{"compound": "third intermediate in the aqueous cleavage of the Ge-N bond of GeF3-NHGe(OH)3 (a cluster model of the oxidised surface of a nitride of Ge) by OH⁻", "system": "3 further explicit waters, etchant at 1 mol/L, associative path; at this point: adduct", "method": "B3LYP-D4/C-PCM", "r(Ge–N_leaving) [Å]": 1.915}
{"compound": "step AlI* → Al* + I* on the Al/Ir-terminated IrAl(110) surface with a Cl precoverage of 7.8 nm⁻²", "system": "surface cell area 1.02 nm²", "method": "rev-vdW-DF2", "remark": "this method puts whole depositions too far uphill; the layer rearranges into a higher form than its reference, and a lower one may exist; the surface itself rearranges; an adsorbed state may be short-lived", "reaction energy E_rxn, non-interacting separate adsorbates [eV]": 3.35}
{"compound": "hydroxylated monoclinic HfO2(001), with 7.6 bridging OH per nm²", "system": "band of the bend of OH bonded to two Hf (the 3rd highest in wavenumber of 3 such; 3 modes per cell) at the reacting site before the step O-H* + O-HfCl3* → (O)2HfCl2* + HCl (earlier: HfCl4 binds at O-H and loses Cl as HCl; one surface proton had also moved), 1.1 nm² cell", "method": "rev-vdW-DF2", "remark": "not checked against measurements", "I_IR per cell (E ⊥ surface) [km/mol]": 16}
{"compound": "Co substituting for Al at the Σ7 (321)[-111] symmetric tilt grain boundary in CsCl-type RuAl", "system": "areal solute density 1/1.00 nm⁻²", "method": "RPBE", "remark": "not checked against measurements", "change in Griffith work of interfacial separation per solute atom (Rice-Wang, negative if embrittling), solute kept at the site where cleavage finds it [eV]": 0.24}
{"compound": "a-InGaO (In:Ga = 1:1)", "system": "Ga atom (neighbours O at 1.83, 1.84 and 1.90 Å; nearest metal Ga at 3.17 Å; 1.62 Å from the defect) with the most spin in its sphere at an O vacancy (charge +1; the missing O was bonded to 1 In and 2 Ga; nearest metals Ga at 1.6 Å, In at 2.1 Å, Ga at 2.8 Å, In at 3.4 Å and Ga at 3.5 Å)", "method": "LAK on r²SCAN geometries", "remark": "a learned potential made the glass", "spin-up minus spin-down s-electron count in the atomic PAW sphere [electrons]": 0.074, "p-projected spin density integrated over the atomic PAW sphere [electrons]": 0.087, "local d spin magnetization in the PAW sphere [electrons]": 0.011}
{"compound": "gas-phase dissociative electron attachment e⁻ + Nb(O)Et3 → Nb(O)Et2⁻ (rearranged) + C2H5", "method": "ωB97M-V//ωB97X-D3(BJ)", "remark": "not checked against measurements; a ground state's spin is unsure", "thermochemical reaction threshold ΔE(0 K) [eV]": 1.94}
{"compound": "gaseous CoCl2(AsH3)", "system": "name: (arsine)dichlorocobalt", "method": "binary-encounter-Bethe (BEB) theory on G0W0 levels//ωB97X-D3(BJ)", "remark": "not checked against measurements", "total ionization cross section at an incident electron energy of 10 eV [Å²]": 0.000787, "total ionization cross section at an incident electron energy of 12 eV [Å²]": 0.491, "total ionization cross section at an incident electron energy of 15 eV [Å²]": 2.36, "total ionization cross section at an incident electron energy of 20 eV [Å²]": 5.67, "total ionization cross section at an incident electron energy of 30 eV [Å²]": 10.1, "total ionization cross section at an incident electron energy of 50 eV [Å²]": 13.8}
{"compound": "Ti(CH3NCH2)(N(CH3)2)Cl2* on Ti5Si3(0001) (Si/Ti termination)", "method": "rev-vdW-DF2", "remark": "the program warned about an electronic state; some starts fell apart, so it may be short-lived", "shortest Ti-Si distance (adsorbate Ti, surface Si) [Å]": 2.72, "shortest Ti(adsorbate)–Ti(surface) bond length [Å]": 3.10, "shortest C-Ti distance (adsorbate C, surface Ti) [Å]": 2.27, "shortest N-Ti distance (adsorbate N, surface Ti) [Å]": 2.04, "shortest Cl-Ti distance (adsorbate Cl, surface Ti) [Å]": 2.40, "longest titanium-nitrogen bond length in the adsorbate [Å]": 2.19}
{"compound": "ceria (CeO2)", "space_group": "Fm-3m", "system": "B_i center", "method": "r²SCAN with HSE06 band edges + a polaron self-interaction correction", "remark": "a lower state may be missing", "zero-phonon line for hole capture in charge state +2 [eV]": 2.91, "lattice relaxation energy for hole capture by the +2 charge state [eV]": 0.63, "mean phonon energy E_ph for capture of a hole by the +2 charge state [meV]": 66, "lower limit on the Huang–Rhys factor for hole capture by a center of charge +2": 9.5, "classical nonradiative hole-trapping barrier (defect charge +2 before capture) [eV]": 2.07, "emission FWHM at 300 K for hole capture in charge state +2 [eV]": 0.52}
{"compound": "clean Ru(0001) surface", "system": "surface Ru atom (bonded to 9 Ru, and to 2 C of the adsorbate; 0.2 Å above the adsorbate-free surface's top heavy atom; one of 2 alike) beside intact adsorbed dicobalt hexacarbonyl tert-butylacetylene, adsorption density 0.63 nm⁻²", "method": "PBEsol ΔSCF on r²SCAN+rVV10 geometries", "remark": "its lab check passed, but had no case like this; partly dissociated, with a bond stretched by over 18%", "Ru 3d5/2 binding energy (referenced to the Fermi level, calibrated to one measured line) [eV]": 279.74, "Ru 3d5/2 core-level shift with respect to the substrate line [eV]": -0.25}
{"compound": "Ge at the Σ5 (001) twist grain boundary in fcc Rh", "system": "most stable site, one solute atom per 0.72 nm²", "method": "r²SCAN", "nearest Rh neighbor distance of the Ge solute [Å]": 2.41, "net Bader charge of the Ge solute [e]": 0.46, "site volume of the Ge solute from Voronoi tessellation [Å^3]": 14.2}
{"compound": "P_Si at the CoSi2(111)/3C-SiC(111) coincidence interface with Si termination on both sides", "system": "1.10 nm² of interface per solute atom, surface cell ratio 9:13, relative rotation 13.9°, residual SiC strain 1.5% / 1.5%", "method": "r²SCAN", "remark": "not checked against measurements; an idealized interface, with no sites tried inside the SiC", "surface segregation energy of a substitutional solute from bulk CoSi2 onto the CoSi2 fracture surface (< 0 when bound) [eV]": -0.91}